{"compound": "TiMnIrPd", "space_group": "P4_2/mmc, No. 131", "method": "PBEsol+DMFT", "largest screened d-shell local moment in the paramagnetic phase [μB]": 3.514, "maximum instantaneous local moment of a d shell [μB]": 3.685}
{"compound": "cubic Laves phase YCo2", "system": "+1.6% biaxial strain in the (111) plane", "method": "PBEsol+DMFT", "largest screened d-shell local moment in the paramagnetic phase [μB]": 0.407, "maximum instantaneous local moment of a d shell [μB]": 1.498, "mass enhancement m*/m": 1.667}
{"compound": "Ru2CoAl4", "space_group": "P4/mmm, No. 123", "method": "PBEsol+DMFT", "largest screened d-shell local moment in the paramagnetic phase [μB]": 0.061, "maximum instantaneous local moment of a d shell [μB]": 1.355, "mass enhancement m*/m": 1.139}
{"compound": "PdNi6Si4", "space_group": "P3m1", "method": "PBEsol+DMFT", "largest screened d-shell local moment in the paramagnetic phase [μB]": 0.115, "maximum instantaneous local moment of a d shell [μB]": 1.004, "mass enhancement m*/m": 1.297}
{"compound": "Ti2SiCrC4", "space_group": "P3m1, No. 156", "method": "PBEsol+DMFT", "largest screened d-shell local moment in the paramagnetic phase [μB]": 1.890, "maximum instantaneous local moment of a d shell [μB]": 2.495}
{"compound": "RhCo3Ni2Ga6", "space_group": "I4/mmm", "system": "+1.5% biaxial strain in the (110) plane", "method": "PBEsol+DMFT", "largest screened d-shell local moment in the paramagnetic phase [μB]": 0.373, "maximum instantaneous local moment of a d shell [μB]": 1.418, "mass enhancement m*/m": 1.517}
{"compound": "Fe8GaP4", "space_group": "I4/m, No. 87", "method": "PBEsol+DMFT", "largest screened d-shell local moment in the paramagnetic phase [μB]": 1.071, "maximum instantaneous local moment of a d shell [μB]": 2.054, "mass enhancement m*/m": 2.049}
{"compound": "MnNiGe", "space_group": "P6_3/mmc, No. 194", "method": "PBEsol+DMFT", "largest screened d-shell local moment in the paramagnetic phase [μB]": 2.783, "maximum instantaneous local moment of a d shell [μB]": 3.132}
{"compound": "Cu4As6N12O", "space_group": "I-43m, No. 217", "system": "at 9 GPa", "method": "PBEsol+DMFT", "largest screened d-shell local moment in the paramagnetic phase [μB]": 0.901, "maximum instantaneous local moment of a d shell [μB]": 0.965}
{"compound": "Ti3RhCo4Ir4", "space_group": "P2/m, No. 10", "method": "PBEsol+DMFT", "largest screened d-shell local moment in the paramagnetic phase [μB]": 0.504, "maximum instantaneous local moment of a d shell [μB]": 1.576, "mass enhancement m*/m": 1.518}
{"compound": "CoNiAs", "space_group": "P4/nmm, No. 129", "method": "PBEsol+DMFT", "largest screened d-shell local moment in the paramagnetic phase [μB]": 0.069, "maximum instantaneous local moment of a d shell [μB]": 1.390, "mass enhancement m*/m": 1.438}
{"compound": "dicobalt boride (Co2B)", "space_group": "I4/mcm, No. 140", "system": "at 2.5 GPa", "method": "PBEsol+DMFT", "largest screened d-shell local moment in the paramagnetic phase [μB]": 0.446, "maximum instantaneous local moment of a d shell [μB]": 1.490, "mass enhancement m*/m": 1.759}
{"compound": "NbCo3", "space_group": "I4/mmm, No. 139", "system": "at 3 GPa", "method": "PBEsol+DMFT", "largest screened d-shell local moment in the paramagnetic phase [μB]": 0.416, "maximum instantaneous local moment of a d shell [μB]": 1.726, "mass enhancement m*/m": 1.632}
{"compound": "BaPd2Si", "space_group": "P6_3/mmc, No. 194", "system": "on the lattice of BaCu2Si", "method": "PBEsol+DMFT", "largest screened d-shell local moment in the paramagnetic phase [μB]": 0.019, "maximum instantaneous local moment of a d shell [μB]": 0.629, "mass enhancement m*/m": 1.007}
{"compound": "MoSiO2", "space_group": "P3m1", "system": "at 1 GPa", "method": "PBEsol+DMFT", "largest screened d-shell local moment in the paramagnetic phase [μB]": 0.106, "maximum instantaneous local moment of a d shell [μB]": 1.623, "mass enhancement m*/m": 1.103}
{"compound": "IrNi5", "space_group": "Cmmm", "method": "PBEsol+DMFT", "largest screened d-shell local moment in the paramagnetic phase [μB]": 0.216, "maximum instantaneous local moment of a d shell [μB]": 1.054, "mass enhancement m*/m": 1.657}